VOCl (vanadium oxymonochloride) in Pmmn was studied in r2SCAN + spin-orbit coupling, where its MAE per unit volume equals 0.057 MJ/m³ and its E_MCA equals 0.018 meV per magnetic atom. Ga2CrVO6 in R3 was studied in r2SCAN + spin-orbit coupling, where its MAE per unit volume equals -0.21 MJ/m³ and its E_MCA equals -0.063 meV per magnetic atom. Mn3CrSe6 in R-3 was studied in r2SCAN + spin-orbit coupling, where its MAE per unit volume equals 0.22 MJ/m³, its E_MCA equals 0.073 meV per magnetic atom, its magnetocrystalline anisotropy field μ₀H_A equals 0.68 T, its κ (magnetic hardness) equals 0.64 and its theoretical limit of the magnetic energy product (BH)_max equals 137 kJ/m³. Within r2SCAN + spin-orbit coupling, Ti2Te2S in P21/m is found to have a MAE per unit volume of 0.046 MJ/m³ and an E_MCA of 0.017 meV per magnetic atom.